We ran r2SCAN on a Ga atom (bonded to 4 O; 3.87 Å from the defect) at an O vacancy holding two H (charge +2; as one H on metal and a hydroxyl; the missing O was bonded to 2 In, 1 Ga and 1 Zn; nearest metals Ga at 1.9 Å, Zn at 2.1 Å, In at 2.3 Å, In at 2.5 Å and Zn at 3.3 Å) in amorphous InGaZnO4 quenched at 3 K/ps (remark: such values missed their lab check; a learned potential made the glass) and found that its ⁷¹Ga NMR quadrupolar coupling parameter C_Q is -17.7 MHz and its quadrupolar asymmetry is 0.28.